orthorhombic Sr$_2$MgSe$_3$ (space group Immm, no. 71) was studied in revM06, where its calculated bandgap equals 4.58 eV.

trigonal Cd$_5$SnS$_4$Se$_2$ (space group P$\bar{3}$m1, no. 164) was studied in SOGGA, where its lowest Γ-point phonon frequency excluding acoustic modes (imaginary reported as negative) equals 38.27 cm^-1.